## triclinic Nb5Ta3As3P5 [P1, no. 1], Bi-on-P substitution (next to 6 Nb), 1/10 substitution
HISS results
mean density of states in a window of roughly ±0.4 eV centred on EF: 0.144 states/eV per atom

## AlSn4 [Ccce], (001) surface, 13.2 Å film
DFT (LDA) results
work function: 4.45 eV

## Sr5Au2Ag [Fmmm], In substituting for Au, 1 in 8
HSE12s results
mean density of states in a window of roughly ±0.4 eV centred on EF: 0.631 states/eV per atom

## tetragonal SnPb2CdS4 (tin lead cadmium sulfide) [P4/mmm, no. 123]
DFT-PBEsol results
theoretical band-gap energy: 0.00 eV

## hexagonal ScZrSnC (scandium zirconium tin carbide) [P-6m2, no. 187], N-on-C substitution, 1/8 substitution
WC results
mean density of states in a window of roughly ±0.4 eV centred on EF: 0.340 states/eV per atom

## tetragonal intermetallic LaYAgZn [P4mm, no. 99], Zr-on-Y substitution, 1/8 substitution
DFT-r2SCAN results
cell parameter a: 3.640 angstrom
lattice constant c: 7.468 angstrom
average distance from the dopant site to its 8 nearest neighbors: 2.944 angstrom
volume change per atom: -1.194 %

## PtPd2Au [C2/m]
DFT-PBEsol results
remark: doubtful: it relaxed to a cell whose proportions differ from the given one's by over 8%; without LO-TO splitting
highest optical phonon frequency at Γ: 210 cm⁻¹

## trigonal Sn5Ge5Si2 [P3m1, no. 156], Al-on-Ge substitution (site 1 of 5), 1/15 substitution
DFT-HSE06 results
theoretical energy separation between the highest filled and lowest empty states: 0.000 eV

## monoclinic intermetallic CaMg8Al4 [C2/m, no. 12], neutral Mg on the Al site, supercell of 26 atoms
DFT (LDA) results
mean density of states in a window of roughly ±0.4 eV centred on EF: 0.377 states/eV per atom

## tetragonal intermetallic TaVAl6 [P4/mmm, no. 123]
WC results
mean density of states in a window of roughly ±0.4 eV centred on EF: 0.245 states/eV per atom

## Ta2Se [P4/nmm], Mg substituting for Ta (13-fold site), 1 in 16
r2SCAN+D3(BJ) results
mean density of states in a window of roughly ±0.4 eV centred on EF: 0.399 states/eV per atom

## tetragonal Mg2CuInS4 (magnesium copper indium sulfide) [I-42m, no. 121]
DFT-HSE06 results
theoretical largest energy gap near the Fermi level: 2.447 eV
theoretical energy separation between the highest filled and lowest empty states: 2.447 eV